{"formula": "an O vacancy near the interface of monoclinic HfO2(001) on amorphous SiO2", "case": "1.5 Å into the monoclinic HfO2 from interface 1, total charge 0, reaction: the O vacancy + H2 → 2 H on its cations", "xc": "RPBE", "remark": "one path at one site in one model; the H2 is bound to the site; a doubtful saddle; no saddle lies above both ends; not checked against measurements", "reverse activation energy [eV]": 1.28}